Calculated properties

We ran r2SCAN on r2SCAN+rVV10 geometries on one CO2 molecule in TiSi2O6 (amorphous) (remark: not checked against measurements; a learned potential made the glass; for the intact gas, which may also react with the glass; in some cells counted from a lower form of the glass) and found that its barrier to permeation (highest point of the easiest path through the glass, relative to the free gas, median over 5 cells) is 1.19 eV and its barrier to diffusion (highest point of the easiest path through the glass, relative to the lowest site, median over 5 cells) is 1.46 eV. We ran rev-vdW-DF2 on r2SCAN+rVV10 geometries on one H2O molecule in GeS2 (amorphous) (at the bottleneck of one simulation cell, centered 1.6 Å from the nearest atom of the unperturbed glass, shortest guest–host contact H···S 2.27 Å) (remark: not checked against measurements; a learned potential made the glass; a lower path may be missing) and found that its barrier to permeation (highest point of the easiest path through the glass, relative to the free gas) is 0.08 eV and its barrier to diffusion (highest point of the easiest path through the glass, relative to the lowest site) is 0.77 eV.